Calculated properties

With PET-OMat-S (machine-learned potential), we obtain for Ni4Co2FeMn (space group No. 25) (+3% shear strain between [010] and [001]) a strain-induced change in total energy of 4.086 meV atom⁻¹ and a σ_shear of 3.934 GPa.

Calculations on CsCl-type RuTi (-1.2% uniaxial strain along [110]) with PET-OMat-S (machine-learned potential) yield a strain-induced change in total energy of 1.701 meV atom⁻¹ and a uniaxial stress σ (positive in tension) of -3.114 GPa.

Calculations on cubic double perovskite strontium chromium rhenium oxide (-1.2% biaxial strain in the (110) plane) with SevenNet-0 (machine-learned potential) yield a strain-induced change in total energy of 1.794 meV atom⁻¹ and a ⟨σ_∥⟩ (tension positive) of -2.117 GPa.

Calculations on Si3C2Ge (space group No. 44) (-3% biaxial strain in the (001) plane) with PET-OMat-S (machine-learned potential) yield a strain-induced change in total energy of 20.07 meV atom⁻¹ and a ⟨σ_∥⟩ (tension positive) of -8.211 GPa.